Computed values

crystal & symmetry & case & theory & remark & bulk elastic modulus [GPa] & measured \\
\hline
cubic SrTiO3 & - & - & GGA-PBEsol & - & 185 & bulk modulus = 174 GPa (perovskite, isotropic aggregate) \\
Be12Pt & I4/mmm & - & GGA-PBE & - & 134 & - \\
cubic CaSiO3 perovskite & Pm-3m & - & MACE-MPA-0 (machine-learned potential) & - & 225 & bulk modulus = 246 GPa (perovskite, from high-pressure compression data, K0' = 4, not quenchable) \\
Na3Li2F5 & R-3m & - & PET-MAD-S 1.6 (machine-learned potential) & - & 59 & - \\
Si3C2Ge & P3m1 & - & PET-OMat-S (machine-learned potential) & - & 134 & - \\
PtAgSn2 & P-3m1 & - & GGA-PBE & - & 79 & - \\
CuAu-ordered InGaSb2 & - & - & GGA-PBE & - & 40 & - \\
Ti3Zn & Pm-3m & same cell size and shape as Ti3Au & GGA-PBE & - & 95 & - \\
Co3Ni3Cu2 & Pmm2 & - & PET-OMat-S (machine-learned potential) & - & 182 & - \\
Rh & Fd-3m & - & r²SCAN & doubtful & 223 & Rh (Fm-3m): bulk modulus = 266.5 GPa (300 K) \\
Mg2Zn2S3Se & P3m1 & - & GGA-PBEsol & - & 63 & - \\
GeSnN2 & R-3m & - & r²SCAN+rVV10 & - & 165 & - \\